Calculated properties

triclinic C<sub>3</sub>H<sub>4</sub>KN<sub>3</sub>OS<sub>3</sub>(011) surface in P-1, terminated by H (out of HN) over S (out of HS), H (out of HS), N (out of HN) and C | r2SCAN+rVV10 | outward relaxation of surface H atoms relative to the slab center 0.04 Å
YBiIr<sub>2</sub>O<sub>7</sub> in Fd-3m, random solid solution | r2SCAN meta-GGA | heat of mixing -7.5 meV/atom | solid-solution interaction parameter W -0.165 eV per shared site | net spin magnetic moment per atom 0.02 μ_B/atom | calculated density 9.84 g/cm3 | relative excess volume V^E/V<sub>Vegard</sub> -0.4 %
hexagonal LaCuIn(11-21) surface in P-62m, terminated by a half layer of CuIn over La and, on the other side, terminated by a half layer of CuIn over 2 Cu | r2SCAN meta-GGA | averaged surface energy E<sub>surf</sub> 1.03 J m-2 | mean surface stress (f<sub>xx</sub> + f<sub>yy</sub>)/2 (tension positive) 1.0 N/m
tetragonal Sc<sub>2</sub>MoO<sub>6</sub>(101) surface in P4<sub>2</sub>/mnm, terminated by ScO over O, from the bulk band edges | HSE06 hybrid DFT | electron affinity χ 4.71 eV
monoclinic Li<sub>5</sub>TaO<sub>5</sub> in C2/m, F<sub>O</sub> center, most favourable growth environment for this defect, position 4i, (x, y, z) = (0.16, 0, 0.82) | r2SCAN with HSE06 band edges (remark: further charges may be stable) | defect formation energy at mid-gap -0.75 eV
rhombohedral RbCeSe<sub>2</sub>(10-14) surface in R-3m, terminated by Se over RbCe | r2SCAN+rVV10 | site-projected magnetic moment of the outermost Ce atoms 1.02 μ_B
monoclinic MoTe<sub>2</sub>O<sub>7</sub>(001) surface in P2<sub>1</sub>/c, terminated by O over MoO<sub>2</sub> | r2SCAN meta-GGA | E<sub>surf</sub> 0.33 J m-2
silicon (Si), nearest-neighbor Bi<sub>Si</sub>–Ga<sub>Si</sub> pair | HSE06 hybrid DFT | net spin moment at charge 0 0 μ_B
orthorhombic SmVO<sub>3</sub>(100) surface in Pnma, terminated by 2 O over Sm, from the bulk band edges | HSE06 hybrid DFT (remark: 4f levels left out) | electron affinity χ 2.33 eV
monoclinic Ag<sub>2</sub>Ga<sub>2</sub>TeS<sub>3</sub> in C2, Va<sub>Ga</sub> center, under the most favorable growth conditions for the defect | r2SCAN with HSE06 band edges | defect formation energy at mid-gap 2.28 eV
orthorhombic AuCa2N in Cmcm, neutral vacancy on the gold sublattice (V_{Au}), gold-rich environment | r2SCAN meta-GGA | defect formation energy without geometry optimisation 0.90 eV | change in total magnetic moment 0.0 μ_B
orthorhombic Ge<sub>4</sub>Se<sub>9</sub> in Pca2<sub>1</sub>, Sb<sub>Se</sub> center, 4a site at (0.15, 0.34, 0.48) | DD-RSH-CAM | (1+/0) donor level above the valence band 1.13 eV | (1+/0) donor level below the conduction band 1.89 eV | (0/1−) acceptor level above the valence band 2.01 eV | (0/1−) acceptor level below the conduction band 1.01 eV
trigonal Sr(SH)<sub>2</sub> in P-3m1 | r2SCAN+rVV10 | heat of formation -1.06 eV/atom
monoclinic Sr<sub>2</sub>Zr<sub>3</sub>O<sub>8</sub> in C2/m, H<sub>i</sub> center, under the most favorable growth conditions for the defect | r2SCAN with HSE06 band edges | defect formation energy at the valence band maximum (q = +1) -2.47 eV | defect formation energy at the valence band maximum (q = -1) 5.88 eV
rhombohedral ZnAlAsS in R3m, Va<sub>Zn</sub> center | r2SCAN with HSE06 band edges (remark: further charges may be stable) | emission linewidth at 300 K for electron capture by the -1 charge state 0.43 eV
Cu2HgSnTe3S in Cm, monoclinic, (11-1) slab, terminated by a half-occupied layer of Hg, with S beneath and, on the other side, terminated by a half-occupied layer of Hg, with Te beneath | r2SCAN+rVV10 | averaged surface energy E<sub>surf</sub> 0.49 J m-2 | mean surface stress (f<sub>xx</sub> + f<sub>yy</sub>)/2 (tension positive) -0.2 N/m